First-principles data

Task: estimate the HSE06 result for LuCrO4 (I41/amd).
Answer: computed bandgap energy 2.17 eV

Q: What does r2SCAN+rVV10 give for the (11-1) surface of SiBr2Cl2 (P21/c)?
A: The surface formation energy is 0.09 J/m2.

Q: What does rev-vdW-DF2 give for the (0001) surface of Bi3Te4 (R-3m)?
A: The workfunction is 4.59 eV.

Q: What does r2SCAN give for the B2 NiIn (221) surface (treated as non-magnetic)?
A: The surface formation energy is 1.19 J/m2.

Q: What does r2SCAN give for the tetragonal ZrCu6Si2 (111) surface (P4/mmm, No. 123)?
A: The surface formation energy is 1.59 J/m2.

Q: What does r2SCAN+rVV10 give for triclinic WMoO4 (P-1, No. 2)?
A: The ρ_calc is 8.63 g cm⁻³, the decomposition energy ΔEd (compound minus competing phases) is -11 meV/atom, the cohesive energy is 6.44 eV per atom and the Fermi-level density of states is 0.18 per eV per atom.

Task: estimate the PBEsol result for monoclinic Ti5Nb (Cm, No. 8).
Answer: formation energy per atom 0.05 eV per atom

Q: What does r2SCAN give for the monoclinic Zr4Zn2S (20-1) surface (C2/m, No. 12)?
A: The surface formation energy is 1.63 J/m2.

Q: What does r2SCAN give for RuIn2 (Fm-3m)?
A: The formation energy per atom is 0.03 eV per atom.

Q: What does r2SCAN give for orthorhombic Sr3Ni6Sb4P2 (Immm, No. 71) (remark: another defect is cheaper)?
A: The lowest formation energy of an AB + BA antisite defect pair is 2.52 eV.

Task: estimate the r2SCAN result for monoclinic La5Ta2O12 (C2/m, No. 12).
Answer: ρ_calc 6.98 g cm⁻³, decomposition energy ΔEd (compound minus competing phases) 38 meV/atom and cohesive energy 7.23 eV per atom

Task: estimate the r2SCAN result for orthorhombic Y3Ni4P4 (Immm, No. 71) (remark: −1.56 eV on another face).
Answer: ΔE_ads(NH2) at the r²SCAN level -1.16 eV

Task: estimate the r2SCAN+rVV10 result for a neutral vacancy on the cadmium sublattice (V(Cd)) in orthorhombic CdGaSbS (Pca2_1, No. 29).
Answer: M_tot(with vacancy) − M_tot(pristine) 0.93 Bohr magnetons

Q: What does r2SCAN give for MnP-type palladium monosilicide (Pnma, No. 62)?
A: The modulus of elasticity in shear is 67 GPa and the modulus of elasticity is 176 GPa.

Task: estimate the r2SCAN+rVV10 result for a neutral vacancy on the silver sublattice (V(Ag)) in orthorhombic Ag2SnTeS2 (Imm2, No. 44).
Answer: M_tot(with vacancy) − M_tot(pristine) 0.00 Bohr magnetons

Q: What does r2SCAN for the defects, against the other code's G0W0 band edges give for tetragonal ErBi2O4Cl (P4/mmm, No. 123)?
A: The p-type Fermi-level pinning energy relative to the G₀W₀ valence band maximum is 1.45 eV and the n-type Fermi-level limit below the G₀W₀ conduction band edge is -0.77 eV.

Task: estimate the r2SCAN+rVV10 result for the monoclinic Y3Pd4Al7 (20-1) surface (C2/m, No. 12).
Answer: surface formation energy 1.61 J/m2

Task: estimate the r2SCAN result for the (110) surface of YMoN3 (C2/c).
Answer: surface formation energy 1.16 J/m2

Q: What does PBE0 give for cubic MgTi8Sn7F48 (Fm-3m, No. 225)?
A: The average volume per atom is 18.8 Å^3/atom.

Q: What does r2SCAN+rVV10 give for trigonal K2Ba2Pt (P-3m1, No. 164)?
A: The average volume per atom is 55.7 Å^3/atom.

Q: What does r2SCAN+rVV10 give for the (111) surface of Ra3Sb4 (Fdd2)?
A: The surface formation energy is 0.47 J/m2.

Task: estimate the r2SCAN+U result for Y16CrMo15O48 (P-1).
Answer: ρ_calc 6.22 g cm⁻³ and decomposition energy ΔEd (compound minus competing phases) 2 meV/atom

Task: estimate the r2SCAN result for orthorhombic CaMgGe (Pnma, No. 62).
Answer: net magnetization 0.00 Bohr magnetons per atom

Q: What does the study of a defect (r2SCAN, against HSE06's band edges) give for nickel in an interstitial position (Ni(i)) in monoclinic Al4GeO8 (C2/m, No. 12)?
A: The formation energy of the defect with the Fermi level at mid-gap, under growth conditions that favour it is 1.97 eV and the interstitial E_f at EF = Eg/2 (elemental chemical potential) is 1.90 eV.

Q: What does r2SCAN give for monoclinic calcium tungstate (CaWO4) (P2/c, No. 13)?
A: The electron self-trapping energy is 0.51 eV, the self-trapped electron level depth is 1.29 eV and the energy level below the CBM of an electron self-trapped on W is 1.29 eV.

Task: estimate the r2SCAN result for orthorhombic Y2GaSbO7 (Imma, No. 74).
Answer: formation energy per atom -2.82 eV per atom

Task: estimate the r2SCAN result for monoclinic Ag3NiO6 (P2/m, No. 10).
Answer: ρ_calc 7.10 g cm⁻³, decomposition energy ΔEd (compound minus competing phases) 162 meV/atom, cohesive energy 3.26 eV per atom and Fermi-level density of states 0.31 per eV per atom

Task: estimate the LDA result for a neutral vacancy on the palladium sublattice (V(Pd)) in TiAl3-type TaPd3 (Pd-rich growth conditions).
Answer: formation enthalpy 2.17 eV

Task: estimate the HSE06 with spin-orbit coupling where it matters, averaged at 300 K, over all directions result for cubic Al4SbAs3 (P-43m, No. 215).
Answer: HSE06 mean hole effective mass mh* 0.49 m0

Q: What does r2SCAN+rVV10 give for AuTh4Se3 (I4/mmm)?
A: The modulus of elasticity in shear is 42 GPa and the modulus of elasticity is 111 GPa.

Task: estimate the HSE06 result for rhombohedral K4CdAs2 (R-3m, No. 166).
Answer: computed minimum vertical gap between the valence and conduction bands 1.33 eV

Task: estimate the r2SCAN result for CuHg2AlS4 (I-4).
Answer: formation energy per atom -0.59 eV per atom